Q: What does DFT-r2SCAN give for In$_6$P$_5$As (C222)?
A: The formation enthalpy is -0.37 eV/atom.

Task: estimate the DFT-PBEsol result for Al$_4$CdMgO$_8$ (F$\bar{4}$3m).
Answer: isotropic shear modulus μ (Hill approximation) 81.52 GPa, Hill-averaged Young's modulus 213.9 GPa, elastic stiffness constant C$_{11}$ 253.7 GPa, elastic stiffness constant C$_{12}$ 157.9 GPa and elastic stiffness constant C$_{44}$ 116.4 GPa